Formula & Case & Theory & Remark & Minimum bond distance r$_{min}$(Mo–Mo) [angstrom] & Length of the longest molybdenum–molybdenum bond [angstrom] & Interatomic distance of the Mo-Cl bond (substrate to adsorbate) [angstrom] \\
\hline
bare Mo(110) & surface Mo atom (bonded to 10 Mo, and to Cl of the adsorbate; level with the adsorbate-free surface's top heavy atom; one of 6 alike) beside reacted SiMeCl3 (split into CH3Si (on Mo) and 3 × Cl (on Mo)), coverage 0.89 per nm² & r2SCAN+rVV10 & other products may be lower & 2.64 & 3.16 & 2.55 \\